Computed values

Q: What does LAK on r²SCAN geometries give for an H atom (neighbours Ga at 1.60 Å (which has 3 O), In at 2.33 Å (4 O); nearest O at 2.74 and 2.78 Å) at an O vacancy holding one H (charge 0; as H on metal; the missing O was bonded to 2 In and 1 Ga; nearest metals Ga at 1.8 Å, In at 2.3 Å, Zn at 2.9 Å, In at 3.0 Å and Ga at 3.1 Å) in a-InGaZnO4 (low density, 4.75 g/cc) (remark: not checked against measurements; a learned potential made the glass; this form is never the stable one in HSE06)?
A: The isotropic ¹H HFCC is 8.2 MHz, the ¹H hyperfine coupling tensor principal component (smallest in magnitude) is 6.3 MHz, the ¹H A-tensor principal value (middle by absolute value) is 6.6 MHz and the largest-magnitude principal value of the ¹H hyperfine tensor is 11.7 MHz.